Simulation summary

Within DFT (r2SCAN), Ti6WFe5 [Immm] is found to have a mean Ti Bader volume of 10.2 Å³, a mean W Bader volume of 21.8 Å³ and a mean Fe Bader volume of 16.8 Å³.

Within DFT (r2SCAN), Sr2H3Cl [P-3m1] is found to have a mean Sr Bader volume of 18.3 Å³, a mean H Bader volume of 11.2 Å³ and a mean Cl Bader volume of 31.5 Å³.

Within DFT (r2SCAN), RbBe2P3O10 [No. 15] is found to have an energy separation ΔE to the next valence band of 0.00 eV.

Na2Pb3ZrTe6 [C2/m] was studied in r2SCAN+rVV10, where its magnitude of the Zr quadrupole coupling constant equals 13.6 MHz and its highest pure quadrupole resonance frequency of zirconium equals 4.06 MHz.

IrSi4P4 [P1] was studied in DFT (r2SCAN), where its unscreened intraband plasma energy equals 3.04 eV, its lowest of the three principal unscreened plasma energies equals 2.22 eV, its solar absorptance of an opaque sample equals 61 %, its luminous transmittance T_lum for a 10 nm thin film equals 67 %, its hyperbolic window width equals 0.00 eV and its average interband ε₂ between 800 and 2500 nm equals 13.

Hf3Fe8Al [R3m] was studied in DFT (r2SCAN), where its Al atomic magnetic moment μ(Al) equals -0.15 Bohr magnetons.

Within DFT (r2SCAN), Ca3Cu6Ga5 [No. 71] is found to have a Drude plasma frequency of 4.45 eV, a root mean square (RMS) electron velocity on the Fermi surface of 5.77 ×10⁵ m/s, a ρλ of 15.2 ×10⁻¹⁶ Ω m², a lowest Drude plasma frequency of 4.15 eV, a highest plasma frequency ω_p in any direction of 4.84 eV and a ρλ product along the best axis of 12.7 ×10⁻¹⁶ Ω m².

Cs2NaZrCl6 [Fm-3m] was studied in r2SCAN+rVV10, where its electron effective mass m* equals 2.70 m₀.

ZnMn4Se8 [No. 216] was studied in DFT (r2SCAN), where its bulk elastic modulus equals 51 GPa.

Within DFT (r2SCAN), AgMnSe2 [No. 160] is found to have a shear modulus μ of 12.1 GPa, an E of 34.0 GPa, a Poisson ratio of 0.41, a ρ of 6.10 g/cm³, a bulk modulus under hydrostatic loading of 60.6 GPa and a universal anisotropy factor A_U of 6.4.

Within r2SCAN+U, HgFeHF6 [No. 1] is found to have a formation enthalpy of -2.02 eV per atom.

YCuF5 [C2/c] was studied in DFT (r2SCAN), where its electron effective mass m* equals 27.00 m₀.